TiSi4C5 (I-4) | PET-MAD-S 1.6 (machine-learned potential) | atomic volume: 10.8 Å³/atom
LaPtGe2Al (I4mm) | r2SCAN | atomic volume: 20.2 Å³/atom
ordered Mg0.25Hg0.75O (P-43m) | MACE-MPA-0 (machine-learned potential) | atomic volume: 16.8 Å³/atom
ordered Cd0.2Hg0.8Se0.2S0.4Te0.4 (Cm) | HSE06 | atomic volume: 30.1 Å³/atom